Computed values

ZnFe₂MnN in P4/mmm was studied in vdW-DF2, where its density of states within about 0.4 eV of the Fermi level equals 1.062 states/eV per atom, its spin polarisation near the Fermi level equals -13.61 % and its largest spin moment on one atom equals 2.482 μB.
Within DFT-r2SCAN, a neutral tungsten monovacancy (VW) (next to 4 Ta and 4 W) in MoW₂Ta in Pmmm (cell size N_atoms = 32) is found to have a density of states within about 0.4 eV of the Fermi level of 0.555 states/eV per atom.
Within DFT-PBEsol, Zn₂Pd₃Ti in P4/mmm is found to have a density of states within about 0.4 eV of the Fermi level of 0.535 states/eV per atom, a spin polarisation near the Fermi level of 1.59 % and a largest spin moment on one atom of 0.346 μB.
AuAg₇Ge₂Sb in Cm was studied in r²SCAN+rVV10, where its density of states within about 0.4 eV of the Fermi level equals 0.308 states/eV per atom.
Within DFT-PBEsol, Mo8MgAl39 in C2 is found to have a density of states within about 0.4 eV of the Fermi level of 0.210 states/eV per atom.
Yttrium substituting for tantalum (YTa) in TaB₂ in P3̄m1 (1/18 substitution) was studied in DFT-HSE06, where its density of states within about 0.4 eV of the Fermi level equals 0.265 states/eV per atom.
The neutral carbon interstitial (Cᵢ) in Zn₁₅Rh in P312 (cell size N_atoms = 48) was studied in HSEsol, where its density of states within about 0.4 eV of the Fermi level equals 0.205 states/eV per atom.
Tungsten substituting for tantalum (WTa) in TaHfSe in P4/nmm (1/8 substitution) was studied in r²SCAN+D3(BJ)-ATM, where its density of states within about 0.4 eV of the Fermi level equals 0.483 states/eV per atom.